clean Si(001)-2×1, reaction SiH4(g) → SiH3* + H* (dissociative adsorption) at neighbouring atoms of two dimers in one row (bare Si and bare Si), 2.36 nm² cell | transition-state theory on rev-vdW-DF2//r²SCAN+rVV10 (remark: r2SCAN+rVV10 missed its lab check on barriers; a state with two lone dangling bonds may have a lower, spin-polarized form) | log10 of the rate of crossing the barrier in s⁻¹ (from the gas at 1 Torr, per free site, 400 °C): 2.6 | log10 of the rate of crossing the barrier in s⁻¹ (from the gas at 1 Torr, per free site, 600 °C): 2.7 | log10 of the rate of crossing the barrier in s⁻¹ (from the gas at 1 Torr, per free site, 800 °C): 2.9 | log10 of the rate of crossing the barrier in s⁻¹ (from the gas at 1 Torr, per free site, 1000 °C): 3.0 | log10 of the rate constant of crossing the barrier in s⁻¹ (from the adsorbed state, 400 °C): 9.7 | log10 of the rate constant of crossing the barrier in s⁻¹ (from the adsorbed state, 600 °C): 10.3
α-cristobalite SiO2(101) with 4.9 Q3 silanols (single Si-OH) per nm², reaction B-O-H* + HfCl4 → B-O-HfCl3* + HCl (next cycle's ligand exchange; following O-H* + BCl3 → O-BCl2* + HCl and then O-BCl2* + H2O → O-BCl(OH)* + HCl and then O-BCl(OH)* + H2O → O-B(OH)2* + HCl; the grafted B is bonded to one O of the surface), in-plane supercell area 1.63 nm² | transition-state theory on ωB97M-V//r²SCAN+rVV10 (remark: r2SCAN+rVV10 missed its lab check on barriers; the products lie above the transition state) | log10 of the rate of crossing the barrier in s⁻¹ (from the gas at 1 Torr, per free site, 400 °C): 4.1 | log10 of the rate constant of crossing the barrier in s⁻¹ (from the adsorbed state, 100 °C): 3.6 | log10 of the rate constant of crossing the barrier in s⁻¹ (from the adsorbed state, 200 °C): 5.6 | log10 of the rate constant of crossing the barrier in s⁻¹ (from the adsorbed state, 300 °C): 6.9 | log10 of the rate constant of crossing the barrier in s⁻¹ (from the adsorbed state, 400 °C): 7.8